SrNbNO2 (P4mm), Si_N center, substituted fraction x = 1/8 by GGA-PBEsol -> energy of substitution 5.2 eV
GaAlS3 (Pnma), Al_Ga (q = 0) center, 40 atoms per supercell by evGW0@r2SCAN -> calculated maximum gap around the Fermi energy 4.463 eV, calculated energy separation between the highest filled and lowest empty states 4.463 eV
Ca2Ru3CoGe4 (P-4m2), neutral Ge vacancy (next to 1 Ge and 4 Ru), 30-atom cell, from the pure elements by r²SCAN -> E_form 3.4 eV
Pb2Sn2SSe3 (R-3m), S_Se (q = 0) center (next to 3 Pb and 3 Sn), 32-atom supercell, elemental reference states by AM05 (remark: doubtful: it includes the strain energy of another functional's geometry) -> E_form 0.2 eV
BeAg2GeSe4 (I-4), As_Se center, substituted fraction x = 1/16 by GGA-PBEsol -> energy of substitution 1.3 eV
MgTiPt6 (P4/mmm), Nb_Ti center, substituted fraction x = 1/4 by GGA-PBEsol -> density of states within about 0.4 eV of the Fermi energy 0.544 states/eV per atom
ordered Hf0.5Ti0.5Ni4 (P4/m) by GGA-PBEsol -> longitudinal sound velocity vl (polycrystalline) 5.466 km s⁻¹, polycrystalline transverse sound velocity 2.607 km s⁻¹, elastic Debye temperature θD 384.9 K
Nb4V2Mo3 (P-3m1), (10-10) surface plane, 15.5 Å slab by HSE -> calculated band gap 0.0 eV
Sr3Zn2Sn2 (Immm), (010) surface plane, 12.0 Å slab by HSE -> calculated band gap 0.0 eV
AgInSn (F-43m) by r²SCAN -> cell volume per atom 25 Å3/atom
PdCu2Al (F-43m) by r²SCAN -> density of states within about 0.2 eV of the Fermi energy 0.307 states/eV per atom, ⟨vF⟩ 11.03 10⁵ m/s
PtPdAgGa (P4mm) by MS1 -> density of states within about 0.4 eV of the Fermi energy 0.260 states/eV per atom
In2Ga2STe3 (R3m) by GGA-PBEsol -> density of states within about 0.4 eV of the Fermi energy 0.398 states/eV per atom
CoCuInBi (Pmc2_1), (010) surface plane, 5.5 Å slab by BEEF-vdW (remark: doubtful: it includes the strain energy of another functional's geometry) -> surface energy 0.3 J/m^2
W3VS7Se (P3m1) by r²SCAN -> density of states within about 0.4 eV of the Fermi energy 0.120 states/eV per atom, spin polarization ratio near the Fermi energy -44.51 %, highest spin magnetic moment among all atomic sites 0.928 μB
FeTa2O6 (C2/m) by r²SCAN -> shortest interatomic distance d_min 1.803 Å
Ra2ZrO4 (I4/mmm) by GGA-PBEsol -> cell volume per atom 17 Å3/atom
Ba7Sr4Ca (P-3m1), (10-10) surface plane, 11.7 Å slab by r2SCAN+D3(BJ)-ATM (remark: doubtful: it includes the strain energy of another functional's geometry) -> surface energy 0.5 J/m^2
KGeO6I (P312), (11-20) surface plane, 10.1 Å slab by TM -> calculated Eg^dir 1.525 eV
NaLi4NBr2 (R-3m) by r²SCAN -> calculated maximum gap around the Fermi energy 2.055 eV, calculated energy separation between the highest filled and lowest empty states 2.055 eV
Mg3Hf2TiPd6 (Cmmm) by HSE -> density of states within about 0.4 eV of the Fermi energy 0.477 states/eV per atom
MgAg2I4 (I-42m) by GGA-PBEsol -> cell volume per atom 36 Å3/atom
MnAgAl2 (P4/mmm) by r²SCAN -> lattice parameter a 2.814 Å, cell length c 7.553 Å
1T-PdSe2 (P-3m1) by LDA -> density of states within about 0.4 eV of the Fermi energy 0.406 states/eV per atom
TiPd2 (I4/mmm), Cu_Ti center, substituted fraction x = 1/9 by r²SCAN -> lattice parameter a 3.213 Å, cell length c 8.760 Å, average of the 14 shortest interatomic distances from the doping site 2.861 Å, volume change per atom -1.012 %
Mg2YPd4Al (R-3m), (11-20) surface plane, 9.0 Å slab by HSE -> calculated band gap 0.0 eV
L12 NbRh3 by SCAN -> density of states within about 0.4 eV of the Fermi energy 0.549 states/eV per atom
Ag6ZnGa5 (C2/m), Ga_Ag (q = 0) center (site 2 of 2), 36-atom supercell, elemental reference states by GGA-PBEsol -> E_form 0.1 eV
Y3PbC (Pm-3m), Ge substituting for Pb, 1 in 8 by GGA-PBEsol -> energy of substitution 0.2 eV
Rb2NaLiTe2 (P-4m2), Sb_Te center, substituted fraction x = 1/8 by GGA-PBEsol -> calculated maximum gap around the Fermi energy 1.498 eV, calculated energy separation between the highest filled and lowest empty states 0.000 eV
NbPd9Al2 (P4/mmm) by mTASK -> density of states within about 0.4 eV of the Fermi energy 0.404 states/eV per atom
Ti2Mo3 (R-3m), Nb_Mo center (8-fold site), substituted fraction x = 1/21 by GGA-PBEsol -> density of states within about 0.4 eV of the Fermi energy 1.046 states/eV per atom